[r2SCAN+U] BaPu(PO4)2 [C2/m, #12]: average volume per atom = 15 A^3/atom
[r2SCAN+rVV10] C16H14CoN8 [P2_1/c, #14]: average QTAIM charge of Co = 1.44 e, average QTAIM charge of C = 0.56 e, average QTAIM charge of N = -1.41 e, average QTAIM charge of H = 0.06 e
[r2SCAN+U] nickel(II) metavanadate [C2/m, #12]: Ni 3d orbital occupancy per atom = 8.1, mean energy of the filled nickel 3d states measured from the valence band edge = -2.65 eV, V 3d orbital occupancy per atom = 2.9, mean energy of the filled vanadium 3d states measured from the valence band edge = -3.50 eV, O 2p orbital occupancy per atom = 4.8, mean energy of the filled oxygen 2p states measured from the valence band edge = -2.67 eV
[DFT-r2SCAN] sudburyite (palladium monoantimonide): average QTAIM charge of Pd = -0.40 e, average QTAIM charge of Sb = 0.40 e
[DFT-r2SCAN] YSn [Cmcm, #63]: Y 4d orbital occupancy per atom = 2.1, centroid of the occupied Y 4d PDOS (EF = 0) = -1.88 eV, Sn 5s orbital occupancy per atom = 1.3, centroid of the occupied Sn 5s PDOS (EF = 0) = -7.67 eV, Sn 5p orbital occupancy per atom = 3.0, centroid of the occupied Sn 5p PDOS (EF = 0) = -2.48 eV
[r2SCAN+U] Ra2CuTeO6 [C2/m, #12]: O 2p orbital occupancy per atom = 5.2, mean energy of the filled oxygen 2p states measured from the valence band edge = -2.04 eV
[DFT-r2SCAN] MgPtO3 [R3c, #161]: Pt 5d orbital occupancy per atom = 7.7, mean energy of the filled platinum 5d states measured from the valence band edge = -3.63 eV, O 2p orbital occupancy per atom = 5.1, mean energy of the filled oxygen 2p states measured from the valence band edge = -3.55 eV
[r2SCAN+rVV10] NaAuNpSe3 [Cmcm, #63]: site-resolved magnetic moment (Au) = -0.05 μ_B, site-resolved magnetic moment (Np) = 3.12 μ_B